We ran HSE06 on CaSb$_{4}$O$_{9}$ (space group P2/c, #13) and found that its theoretical smallest direct gap is 3.58 eV, its D$_{calc}$ is 5.77 g/cm³ and its formation energy with respect to competing phases is 141 meV/atom.

When the Zn$_{2}$MgAs$_{2}$(01$\bar{1}$1) surface (space group P$\bar{3}$m1, #164) is calculated with r2SCAN+rVV10, the E$_{surf}$ is 0.81 J/m².

When the (110) surface of HfTa2N (space group P4/nmm) is calculated with r2SCAN, the WF is 4.03 eV.

When MnCrTiP$_{3}$O$_{12}$ (space group R3c, #161) is calculated with r2SCAN+U (remark: without scattering by spins), the BTE-calculated LTC along the a axis at 300 K using r2SCAN+U is 3.15 W/mK, the κ$_{lat}$,b (300 K, BTE, r²SCAN+U) is 3.15 W/mK, the κ$_{L}$ along c at 300 K (r2SCAN+U, phonon BTE) is 2.74 W/mK, the lattice thermal conductivity along the most conductive direction at 300 K (BTE, r2SCAN+U) is 3.15 W/mK and the directionally averaged isotopically pure lattice thermal conductivity κ$_{lat}$ at 300 K from the Boltzmann transport equation with r²SCAN+U is 3.02 W/mK.

When hexagonal trisodium phosphide (space group P6$_{3}$/mmc, #194) is calculated with strained cells' stresses (r2SCAN), the longitudinal elastic stiffness given to AMSET is 50 GPa.

When the NbRbS$_{5}$(1 0 $\bar{1}$) surface (space group P2$_{1}$/c, #14) is calculated with r2SCAN, the E$_{surf}$ is 0.15 J/m².

When ScY$_{3}$O$_{6}$ (space group R3, #146) is calculated with r2SCAN+rVV10, the mean atomic volume is 13.6 Å³ per atom.

We ran HSE06 on Mg4ZnSe5 (space group R3m) and found that its theoretical energy gap is 2.97 eV.

We ran HSE06 on AuLaO$_{2}$ (space group P6$_{3}$/mmc, #194) and found that its theoretical smallest direct gap is 3.84 eV.

When the TiSCl(0 1 3) surface (space group Pmmn, #59) is calculated with r2SCAN+rVV10, the E$_{surf}$ is 0.27 J/m².

When RhSr$_{2}$Ge (space group R3m, #160) is calculated with anisotropic Eliashberg theory in r2SCAN, the T$_{c}$ (anisotropic Eliashberg, r2SCAN, any SOC correction included) is 1.6 K.

We ran r2SCAN on the (001) surface of LiCu2TaSe4 (space group P-42m) and found that its valence band maximum below the vacuum level is 3.79 eV.